Simulation summary

* CdSe3Sn2 (space group #139): SCAN formation energy from the elements -0.43 eV atom⁻¹
* GeO5PbTi (space group #15): DFT (r2SCAN) longest center-to-vertex distance in the O coordination polyhedron 2.002 angstrom